HISS predicts that orthorhombic TlO4Cl(100) surface (9.3 Å film) (remark: doubtful: it includes the strain energy of another functional's geometry) has a surface energy of 0.12 J m-2. PBEsol gives neutral Fe on the Mn site in Ti2MnFeRh2Al2 (P-4m2, tetragonal) (32-atom cell, from the pure elements) a formation energy of -0.58 eV. PBE0 gives Ni on the Li site in Li2CuO2 (lithium copper oxide) (C2/m, monoclinic) (1 in 12) (remark: doubtful) a calculated largest energy gap near the Fermi level of 1.262 eV. HSE06 predicts that Co substituting for Nb in A15 Nb3Si (Pm-3n) (1 in 24) has a substitution energy E_sub of 0.63 eV. r2SCAN gives the Ru-Co compound Ru5Co3 (P3m1, trigonal) (remark: doubtful; without LO-TO splitting) a highest phonon wavenumber at q = 0 (without LO–TO splitting) of 261 cm-1. r2SCAN gives the (101) surface of CaPt2GaSn (P4/nmm) (7.9 Å film) a work function Φ of 3.38 eV. r2SCAN predicts that a (110) slab of La-Ag-Cu compound La2AgCu (P4/mmm, tetragonal) (5.2 Å film) has a work function Φ of 2.74 eV. PBEsol predicts that a neutral H interstitial defect in KCrSeTe (R3m, rhombohedral) (28-atom cell) has a calculated largest energy gap near the Fermi level of 0.536 eV and a calculated energy gap between occupied and unoccupied states of 0.536 eV. N12 gives Sr2Ca2SiGe3N4 (Pm, monoclinic) an electronic DOS in a window of about ±0.4 eV centered on the Fermi energy of 0.189 states/eV per atom. OFR2 predicts that Si on the Al site (next to 1 Ir, 1 Ni and 6 Rh) in Ir-Rh-Ni-Al compound IrRh2Ni2Al5 (R3m, rhombohedral) (20% Si) has an electronic DOS in a window of about ±0.4 eV centered on the Fermi energy of 0.357 states/eV per atom. optB88-vdW gives a neutral Te vacancy (4-fold site) in Ru3Te8 (ruthenium telluride) (R-3, rhombohedral) (33-atom cell, Ru-rich) (remark: doubtful: it includes the strain energy of another functional's geometry) a formation energy of 3.04 eV. HSE06+D3(BJ) predicts that an ultrathin sheet of AlPSe3 (R3, rhombohedral) (4 layers) (remark: doubtful: the gap is so narrow that the bands may be crossed or inverted) has a calculated band gap of 0.04 eV. PBEsol+DMFT gives Mn substituting for Rh in RhBiS2 (R-3m) (25% Mn) a largest long-lived d-shell local moment in the paramagnetic state of 3.969 μ_B and an instantaneous d-shell moment (maximum over sites) of 4.100 μ_B. PET-OMat-S+D3(BJ) (machine-learned potential) predicts that the neutral Sb self-interstitial in In2PSb (P3m1, trigonal) (36-atom cell, from the pure elements) has a formation energy of 1.51 eV. r2SCAN gives Zr5C2N3 (I4/mmm) a volume of 12.5 A^3/atom. PBEsol predicts that vanadium on the Mg site (6-fold site) in Mg2TiO4 (magnesium titanium oxide) (P4122, tetragonal) (1 in 8) has a calculated largest energy gap near the Fermi level of 2.490 eV and a calculated energy gap between occupied and unoccupied states of 0.192 eV. PBEsol gives the Ce-Pt compound CePt (Cmcm, orthorhombic) a calculated band gap of 0.00 eV. Experiment gives it a band gap of 0 eV (CrB type, a metal, no gap). PBEsol gives the (110) surface of Rh5Cu (P4/mmm) (7.6 Å film) an electronic DOS in a window of about ±0.2 eV centered on the Fermi energy of 1.760 states/eV per atom. PBEsol gives SrBiF5 (strontium bismuth fluoride) (C2/c, monoclinic) a calculated direct band gap of 4.523 eV. HSE06 predicts that a (001) slab of Sr-Pd compound Sr2Pd (Pnma, orthorhombic) (9.6 Å film) (remark: doubtful: it includes the strain energy of another functional's geometry) has a surface energy of 0.32 J m-2. HSEsol predicts that a (001) slab of Ca2WO5 (calcium tungsten oxide) (C2, monoclinic) (16.1 Å film) has a calculated direct band gap of 5.191 eV. PBEsol gives a neutral Ti vacancy (site 3 of 3) in Zr2Ti3CrN6 (Amm2) (24-atom cell) a mean radial displacement of the defect's first coordination shell (positive outward) of 0.098 angstrom and a maximum change in position of a host atom of 0.188 angstrom. rev-vdW-DF2 predicts that a (10-10) slab of NbTi2C3 (niobium titanium carbide) (P-3m1, trigonal) (8.0 Å film) has an electronic DOS in a window of about ±0.2 eV centered on the Fermi energy of 0.317 states/eV per atom. PET-OMat-S (machine-learned potential) gives a (100) slab of TiTa2Si2 (titanium tantalum silicide) (P4/mbm, tetragonal) (9.9 Å film) a surface energy of 2.61 J m-2. HSE06 predicts that a (010) slab of Mn-Fe-Co compound MnFe2Co3 (Cmmm, orthorhombic) (6.0 Å film) (remark: doubtful: it includes the strain energy of another functional's geometry) has a surface energy of 2.18 J m-2. PET-OMat-S (machine-learned potential) predicts that Te substituting for Sb (next to 1 Ga and 3 In) in In2Ga4AlSb7 (Imm2) (1 in 14) has a substitution energy E_sub of -0.27 eV. PBEsol gives a (010) slab of Sr2UCu2S5 (strontium uranium copper sulfide) (C2/m, monoclinic) (3.9 Å film) a conduction band minimum below the vacuum level of 3.25 eV. r2SCAN+rVV10 predicts that MnNi4Si4Ge2 (C2, monoclinic) (remark: doubtful: it includes the strain energy of another functional's geometry) has a ΔEf of -0.19 eV atom⁻¹. PBEsol gives the Ti-Al-Pb compound Ti6AlPb (P-3m1, trigonal) a ΔEf of -0.19 eV atom⁻¹. r2SCAN+SOC predicts that Ge substituting for C in tetragonal YC2 (I4/mmm) (1 in 16) has a substitution energy E_sub of 2.25 eV. PBEsol+DMFT predicts that Mn2Ru2Rh2SiGe (P-4m2) has a calculated band gap of 0.00 eV. r2SCAN predicts that Na4NpO5 (sodium neptunium oxide) (I4/m, tetragonal) (remark: doubtful) has a second-order elastic constant C44 of 46.10 GPa, a Voigt-Reuss-Hill Poisson ratio ν_VRH of 0.215, a longitudinal wave velocity of the polycrystalline aggregate of 4.548 km/s, a transverse sound velocity vt of the polycrystalline aggregate of 2.740 km/s and an elastic-constant Debye temperature TD of 385.0 K.